DFT-LDA predicts that Mg-doped rock-salt BaO (1 Mg replacing Ba in 16 formula units) (sp. gr. R3m, zero-stress lattice held fixed, one domain at 0 K, pseudocubic a, b, c from shortest to longest) (remark: the same calculation in r2SCAN+rVV10 missed its lab check; the cell is polar, so this may be a frozen ferroelectric's response) has a directionally averaged static relative permittivity εr of 45.7, a static relative permittivity along the a axis of 45.7, a static κ along the b axis of 45.7 and a static permittivity parallel to the c axis of 45.7.
r2SCAN meta-GGA predicts that vacancy-compensated La-doped Pca2₁ Hf0.25Zr0.75O2, La on 6.25% of cation sites and vacancies on 1.56% of O sites (fully relaxed Zr23Hf7La2O63 supercell, one special quasi-random structure) has an average clamped static dielectric constant of 26.0, a long-axis (a) static dielectric constant, strain-clamped of 22.6, a clamped static relative permittivity along b of 27.1 and a static dielectric constant along the polar c axis at fixed strain of 28.2.
r2SCAN meta-GGA gives the tetragonal (P42/nmc) phase of HfO2 doped with Na on 6.25% of cation sites, with 4.69% of the O sites vacant for charge compensation (fully relaxed Hf30Na2O61 supercell, one special quasi-random structure) (remark: the same calculation in r2SCAN+rVV10 missed its lab check; the tetragonal cell is distorted, and is tetragonal only on average) an average clamped static dielectric constant of 27.9, a lowest eigenvalue of the clamped static dielectric tensor of 23.6, an intermediate principal static κ at fixed strain of 25.0 and a largest principal static relative permittivity ε^S of 35.1.
DFT-LDA gives barium and tantalum co-doped tetragonal-phase HfO2 (P42/nmc), at 6.25% and 12.5% of cation sites, respectively (fully relaxed Hf26Ta4Ba2O64 supercell, one special quasi-random structure) (remark: the same calculation in r2SCAN+rVV10 missed its lab check; the tetragonal cell is distorted, and is tetragonal only on average; the atoms moved further after the cell was relaxed, which leaves some stress) an average clamped static dielectric constant of 35.9, a lowest eigenvalue of the clamped static dielectric tensor of 23.6, an intermediate principal static κ at fixed strain of 34.0 and a largest principal static relative permittivity ε^S of 50.2.
r2SCAN+rVV10 with PBEsol's Born charges and ε∞ gives TiO2:P (rutile, 4 P_Ti and 1 V_Ti in 12 formula units) (configuration: lowest energy found, geometry: stress-free, space group: C2, axes: ideal rutile with a ≤ b, single domain, 0 K, fixed strain) (remark: this method missed its lab check; the rutile cell is partly reconstructed; undoped rutile TiO2 comes out much too soft) a directionally averaged static relative permittivity εr of 20.9, a static relative permittivity along the a axis of 20.1, a static κ along the b axis of 21.4 and a static permittivity parallel to the c axis of 21.1.
GGA-PBEsol gives lanthanum-substituted HfO2 in the ferroelectric o-phase (Pca21) with a cation doping level of 6.25%, a compensating vacancy concentration of 1.56% of O sites and sequential dopant filling of adjacent (001) cation layers (fully relaxed Hf30La2O63 supercell) an average clamped static dielectric constant of 23.3, a long-axis (a) static dielectric constant, strain-clamped of 20.9, a clamped static relative permittivity along b of 24.9 and a static dielectric constant along the polar c axis at fixed strain of 24.0.
r2SCAN+rVV10 gives the polar Pca2₁ phase of Hf0.5Zr0.5O2 with 12.5 cat.% Ti ((001) growth plane, -2% biaxial strain, disorder represented by a single quasi-random Hf14Zr14Ti4O64 supercell) (remark: not checked against measurements) an average clamped static dielectric constant of 24.6, a low-frequency dielectric constant along the growth direction at constant strain of 26.5, a mean optical dielectric constant of 5.17, a long-axis (a) static dielectric constant, strain-clamped of 21.7, a clamped static relative permittivity along b of 25.6 and a static dielectric constant along the polar c axis at fixed strain of 26.5.
DFT-LDA gives P21/c Hf0.5Zr0.5O2 co-doped with 12.5% Gd on the cation sublattice and 6.25% F on the anion sublattice (fully relaxed Hf14Zr14Gd4O60F4 supercell, one special quasi-random structure) an average clamped static dielectric constant of 17.7, a lowest eigenvalue of the clamped static dielectric tensor of 14.9, an intermediate principal static κ at fixed strain of 18.5 and a largest principal static relative permittivity ε^S of 19.6.
DFT-LDA predicts that germanium and cerium co-doped tetragonal-phase ZrO2 (P42/nmc), at 6.25% and 6.25% of cation sites, respectively (fully relaxed Zr28Ge2Ce2O64 supercell, one special quasi-random structure) (remark: the same calculation in r2SCAN+rVV10 missed its lab check) has an average clamped static dielectric constant of 30.8, a lowest eigenvalue of the clamped static dielectric tensor of 29.2, an intermediate principal static κ at fixed strain of 29.4 and a largest principal static relative permittivity ε^S of 33.8.
GGA-PBEsol gives a (110)-oriented BaTiO3/BaZrO3 perovskite superlattice (cation planes alternating 1 then 1, stress-free, P4mm, a ≤ b in pseudocubic axes, single domain at 0 K, constant-strain (clamped)) (remark: the same calculation in r2SCAN+rVV10 missed its lab check; the cell is polar, so this may be a frozen ferroelectric's response) a directionally averaged static relative permittivity εr of 56.3, a static k value (out of plane) of 69.6, a static relative permittivity along the a axis of 69.6, a static κ along the b axis of 69.6 and a static permittivity parallel to the c axis of 29.6.
DFT-LDA predicts that polar orthorhombic (Pca21) Hf0.5Zr0.5O2 with Y on 6.25% of the cation sites and W on 3.12% of the cation sites (stress-free, one quasi-random Zr15Hf14Y2WO64 cell) has an average clamped static dielectric constant of 23.5, a long-axis (a) static dielectric constant, strain-clamped of 20.7, a clamped static relative permittivity along b of 26.0 and a static dielectric constant along the polar c axis at fixed strain of 23.7.
r2SCAN+rVV10 with PBEsol's Born charges and ε∞ predicts that (Mg, W) co-doped SrZrO3 perovskite (1 Mg and 1 W on Zr sites per 8 f.u.) (most stable configuration found, fully relaxed (zero stress), space group P-1, a ≤ b ≤ c in pseudocubic setting, single domain, clamped, 0 K) (remark: this method missed its lab check) has a directionally averaged static relative permittivity εr of 42.9, a static relative permittivity along the a axis of 48.0, a static κ along the b axis of 45.5 and a static permittivity parallel to the c axis of 35.2.
GGA-PBEsol gives the tetragonal (P42/nmc) phase of ZrO2 doped with Al on 12.5% of cation sites, with 3.12% of the O sites vacant for charge compensation (film constrained in plane to the (001) net of the polar phase, biaxially strained by +2%, own lowest-energy orientation, alloy modeled by one Zr28Al4O62 SQS) (remark: the same calculation in r2SCAN+rVV10 missed its lab check; the tetragonal cell is distorted, and is tetragonal only on average) an average clamped static dielectric constant of 29.2, a static ε^S33 in the film frame, with the fourfold axis in the film plane of 30.7, a lowest eigenvalue of the clamped static dielectric tensor of 19.5, an intermediate principal static κ at fixed strain of 30.8 and a largest principal static relative permittivity ε^S of 37.5.
DFT-LDA predicts that HfO2 with the monoclinic P21/c structure, Li acceptors on 6.25% of the cation sublattice, O-site vacancies (4.69%) providing charge compensation (fully relaxed Hf30Li2O61 supercell, one special quasi-random structure) has an average clamped static dielectric constant of 16.4, a lowest eigenvalue of the clamped static dielectric tensor of 14.2, an intermediate principal static κ at fixed strain of 17.1 and a largest principal static relative permittivity ε^S of 17.9.
DFT-LDA predicts that (Ga, P) co-doped rutile TiO2 with 1 Ga and 1 P on Ti sites in 16 formula units (configuration: lowest energy found, geometry: stress-free, space group: P1, axes: ideal rutile with a ≤ b, single domain, 0 K, fixed strain) (remark: the same calculation in r2SCAN+rVV10 missed its lab check; the rutile cell can't hold a distortion that may lower it; the cell is polar, so this may be a frozen ferroelectric's response; undoped rutile TiO2 comes out much too soft) has a directionally averaged static relative permittivity εr of 123, a static relative permittivity along the a axis of 104, a static κ along the b axis of 109 and a static permittivity parallel to the c axis of 156.
GGA-PBEsol predicts that polar orthorhombic (Pca21) Hf0.5Zr0.5O2 with Sr on 3.12% of the cation sites and Ta on 6.25% of the cation sites (stress-free, one quasi-random Zr15Hf14Ta2SrO64 cell) has an average clamped static dielectric constant of 25.1, a long-axis (a) static dielectric constant, strain-clamped of 22.1, a clamped static relative permittivity along b of 27.9 and a static dielectric constant along the polar c axis at fixed strain of 25.2.
r2SCAN+rVV10 gives Ca/W co-substituted HfO2 (monoclinic, P21/c) with cation fractions of 6.25% and 6.25%, respectively (fully relaxed Hf28Ca2W2O64 supercell, one special quasi-random structure) an average clamped static dielectric constant of 18.5, a lowest eigenvalue of the clamped static dielectric tensor of 15.1, an intermediate principal static κ at fixed strain of 19.7 and a largest principal static relative permittivity ε^S of 20.9.
r2SCAN meta-GGA predicts that the polar Pca2₁ phase of ZrO2 with 6.25 cat.% Sn ((001) growth plane, +2% biaxial strain, disorder represented by a single quasi-random Zr30Sn2O64 supercell) (remark: not checked against measurements) has an average clamped static dielectric constant of 28.1, a low-frequency dielectric constant along the growth direction at constant strain of 30.6, a mean optical dielectric constant of 4.97, a long-axis (a) static dielectric constant, strain-clamped of 21.0, a clamped static relative permittivity along b of 32.6 and a static dielectric constant along the polar c axis at fixed strain of 30.6.
r2SCAN+rVV10 predicts that polar orthorhombic (Pca21) ZrO2 with Eu on 12.5% of the cation sites and compensating vacancies on 3.12% of the O sites (stress-free, one quasi-random Zr28Eu4O62 cell) (remark: a more distorted form of the stress-free polar phase is lower) has an average clamped static dielectric constant of 27.2, a long-axis (a) static dielectric constant, strain-clamped of 20.9, a clamped static relative permittivity along b of 26.5 and a static dielectric constant along the polar c axis at fixed strain of 34.1.
r2SCAN+rVV10 with PBEsol's Born charges and ε∞ predicts that rocksalt MgO with 1 Sc_Mg and 1 N_O per 16 f.u. (most stable configuration found, fully relaxed (zero stress), space group I4mm, a ≤ b ≤ c in pseudocubic setting, single domain, clamped, 0 K) (remark: this method missed its lab check; r2SCAN+rVV10 misses the rise in permittivity seen in real (Be,Mg)O films) has a directionally averaged static relative permittivity εr of 10.7, a static relative permittivity along the a axis of 10.6, a static κ along the b axis of 10.6 and a static permittivity parallel to the c axis of 10.9.
GGA-PBEsol gives HfO2 with the monoclinic P21/c structure, La acceptors on 12.5% of the cation sublattice, O-site vacancies (3.12%) providing charge compensation (film constrained in plane to the (001) net of the polar phase, biaxially strained by +2%, own lowest-energy orientation, alloy modeled by one Hf28La4O62 SQS) (remark: not checked against measurements) an average clamped static dielectric constant of 19.5, a static out-of-plane κ at fixed strain, long and twofold axes in the film plane of 21.7, a mean optical dielectric constant of 4.88, a lowest eigenvalue of the clamped static dielectric tensor of 17.0, an intermediate principal static κ at fixed strain of 19.7 and a largest principal static relative permittivity ε^S of 21.7.
HSE06 hybrid DFT gives the polar Pca2₁ phase of HfO2 with 3.12 cat.% Ca and 3.12 cat.% Mo (fully relaxed Hf30CaMoO64 supercell, one special quasi-random structure) an average clamped static dielectric constant of 22.6, a long-axis (a) static dielectric constant, strain-clamped of 19.3, a clamped static relative permittivity along b of 24.1 and a static dielectric constant along the polar c axis at fixed strain of 24.4.
r2SCAN+rVV10 predicts that HfO2 with the monoclinic P21/c structure, Y acceptors on 12.5% of the cation sublattice, O-site vacancies (3.12%) providing charge compensation (film constrained in plane to the (001) net of the polar phase, biaxially strained by -2%, own lowest-energy orientation, alloy modeled by one Hf28Y4O62 SQS) (remark: not checked against measurements) has an average clamped static dielectric constant of 16.4, a clamped out-of-plane static dielectric constant with the long axis normal to the film and the 2-fold axis in-plane of 14.8, a mean optical dielectric constant of 4.48, a lowest eigenvalue of the clamped static dielectric tensor of 14.4, an intermediate principal static κ at fixed strain of 16.9 and a largest principal static relative permittivity ε^S of 17.8.
GGA-PBEsol predicts that perovskite BaZrO3 with 1 Sc for Zr and 1 F for O in 8 formula units (lowest arrangement found, stress-free, space group Pm, pseudocubic axes a ≤ b ≤ c, single domain at 0 K and fixed strain) (remark: the same calculation in r2SCAN+rVV10 missed its lab check; the cell is polar, so this may be a frozen ferroelectric's response; its symmetry isn't settled) has a directionally averaged static relative permittivity εr of 49.0, a static relative permittivity along the a axis of 48.3, a static κ along the b axis of 53.5 and a static permittivity parallel to the c axis of 45.3.
r2SCAN meta-GGA predicts that vacancy-compensated Ba-doped Pca2₁ Hf0.5Zr0.5O2, Ba on 6.25% of cation sites and vacancies on 3.12% of O sites ((111) growth plane, 0% biaxial strain, disorder represented by a single quasi-random Hf15Zr15Ba2O62 supercell) (remark: not checked against measurements) has an average clamped static dielectric constant of 24.4, a low-frequency dielectric constant along the growth direction at constant strain of 25.0, a mean optical dielectric constant of 4.80, a long-axis (a) static dielectric constant, strain-clamped of 22.0, a clamped static relative permittivity along b of 24.4 and a static dielectric constant along the polar c axis at fixed strain of 26.7.
r2SCAN+rVV10 with PBEsol's Born charges and ε∞ gives an anatase TiO2/SnO2 (001) superlattice (5+1 cation planes per period, relaxed, I-4m2, ideal anatase axes a ≤ b, single-domain at 0 K, no strain relaxation under field) (remark: this method missed its lab check) a directionally averaged static relative permittivity εr of 45.6, a static k value (out of plane) of 20.5, a static relative permittivity along the a axis of 58.1, a static κ along the b axis of 58.1 and a static permittivity parallel to the c axis of 20.5.
GGA-PBEsol predicts that a (001)-oriented SrTiO3/LaScO3 perovskite superlattice (1/1 cation-layer sequence, fully relaxed, Pc symmetry, pseudocubic axes ordered a ≤ b, 0 K single domain, strain frozen) (remark: the same calculation in r2SCAN+rVV10 missed its lab check; the cell is polar, so this may be a frozen ferroelectric's response; omits the quantum motion that keeps real SrTiO3 non-polar) has a directionally averaged static relative permittivity εr of 45.4, a static k value (out of plane) of 39.6, a static relative permittivity along the a axis of 48.3, a static κ along the b axis of 48.3 and a static permittivity parallel to the c axis of 39.6.
HSE06 hybrid DFT gives m-HfO2 in P21/c with S replacing anions on 6.25% of anion sites (fully relaxed Hf32O60S4 supercell) an average clamped static dielectric constant of 19.2, a lowest eigenvalue of the clamped static dielectric tensor of 16.7, an intermediate principal static κ at fixed strain of 19.6 and a largest principal static relative permittivity ε^S of 21.2.
GGA-PBEsol gives monoclinic (P21/c) HfO2 with Y on 3.12% of the cation sites and P on 3.12% of the cation sites (stress-free, one quasi-random Hf30YPO64 cell) an average clamped static dielectric constant of 17.9, a lowest eigenvalue of the clamped static dielectric tensor of 15.3, an intermediate principal static κ at fixed strain of 18.2 and a largest principal static relative permittivity ε^S of 20.0.
r2SCAN meta-GGA predicts that yttrium and molybdenum co-doped tetragonal-phase HfO2 (P42/nmc), at 6.25% and 3.12% of cation sites, respectively (fully relaxed Hf29Y2MoO64 supercell, one special quasi-random structure) (remark: the same calculation in r2SCAN+rVV10 missed its lab check; the tetragonal cell is distorted, and is tetragonal only on average; the cell is held, and may deform if free; functionals disagree widely) has an average clamped static dielectric constant of 46.2, a lowest eigenvalue of the clamped static dielectric tensor of 20.3, an intermediate principal static κ at fixed strain of 50.8 and a largest principal static relative permittivity ε^S of 67.6.
HSE06 hybrid DFT gives the polar Pca2₁ phase of ZrO2 with 6.25 cat.% Ba and 12.5 cat.% Ta (fully relaxed Zr26Ta4Ba2O64 supercell, one special quasi-random structure) an average clamped static dielectric constant of 28.9, a long-axis (a) static dielectric constant, strain-clamped of 24.2, a clamped static relative permittivity along b of 32.1 and a static dielectric constant along the polar c axis at fixed strain of 30.5.
GGA-PBEsol gives the polar Pca2₁ phase of HfO2 with 6.25 cat.% Ba and 12.5 cat.% Nb (fully relaxed Hf26Nb4Ba2O64 supercell, one special quasi-random structure) an average clamped static dielectric constant of 26.6, a long-axis (a) static dielectric constant, strain-clamped of 23.9, a clamped static relative permittivity along b of 29.6 and a static dielectric constant along the polar c axis at fixed strain of 26.2.